Calculated properties

* triclinic MnAsSe4 (P-1, No. 2): r2SCAN+rVV10 lattice parameter a 3.582 Å, unit-cell parameter b 6.271 Å, lattice parameter c 6.276 Å, ρ 5.549 g cm⁻³, mean NN distance 2.487 Å, mean bond length at the As site for 6-fold coordination 2.591 Å
* Na2Li4PSb (Pmm2): PBEsol+D4 (remark: doubtful: it relaxed to a cell whose proportions differ from the given one's by over 8%) orientationally averaged effective hole mass (harmonic average) 0.368 m₀, GH 12.06 GPa, Hill Young's modulus EH 29.54 GPa, Poisson's ratio (Hill) 0.224, longitudinal acoustic velocity (polycrystalline average) 3.755 km/s